DFT results

Crystal; Symmetry; Case; Functional; Remark; Total magnetic moment per cell [μB]; Maximum atom-resolved spin moment [μB]
hexagonal Ga4SSe3; P-6m2, #187; neutral gallium-on-selenium antisite defect (site 3 of 3), 48-atom cell; r²SCAN+D3(BJ)-ATM; doubtful: the moment doesn't fit the electron count, so bands are partly filled on this k-mesh; 0.750; 0.110
Fe3Al2Si3; P-1; Ta substituting for Al (13-fold site), 1 in 8; SCAN+rVV10; doubtful; 2; 1.161
triclinic Cl8I3Sb; P-1, #2; selenium substitutional on iodine (next to 2 I), 11.1% Se; rev-vdW-DF2; -; 1; 0.169
monoclinic LuO8Ta2Y; C2, #5; fluorine substitutional on oxygen (site 4 of 4), 12.5% F; r²SCAN; -; 1; 0.569